DFT results

r2SCAN gives Sc$_2$(CN$_2$)$_3$ in R$\bar{3}$c a r2SCAN-calculated ε$_{inf}$ of 4.35. r2SCAN predicts that orthorhombic CaZrO$_3$ has a r2SCAN-calculated ε$_{inf}$ of 4.27. r2SCAN gives K2AlF5 in P4/mmm a r2SCAN-calculated ε$_{inf}$ of 1.83. r2SCAN predicts that beta-Li$_2$SO$_4$ has a r2SCAN-calculated ε$_{inf}$ of 2.21. r2SCAN gives AsN9 in P21/c a r2SCAN-calculated ε$_{inf}$ of 3.01. r2SCAN gives chalcopyrite ZnSnP$_2$ a r2SCAN-calculated ε$_{inf}$ of 10.54. In the lab, it shows an electronic permittivity of 8.08 (chalcopyrite, 300 K). r2SCAN predicts that CdBeSe$_2$ in I$\bar{4}$2d has a r2SCAN-calculated ε$_{inf}$ of 6.15. r2SCAN predicts that ScInTe$_3$ in R3m has a r2SCAN-calculated ε$_{inf}$ of 9.15. r2SCAN gives InNb$_3$O$_9$ in P2$_1$ a r2SCAN-calculated ε$_{inf}$ of 5.41. r2SCAN gives CaAlF5 in P21/c a r2SCAN-calculated ε$_{inf}$ of 1.97. r2SCAN predicts that BaTiTeO$_6$ in P312 has a r2SCAN-calculated ε$_{inf}$ of 3.70. r2SCAN predicts that La3YSe6 in R-3 has a r2SCAN-calculated ε$_{inf}$ of 5.97.